First-principles data

## Ga1 In3 P1 Sb3(11$\bar{2}$0) (space group R3m), t$_{film}$ = 11.1 Å
DFT-PBEsol results
CBM depth below vacuum: 4.05 eV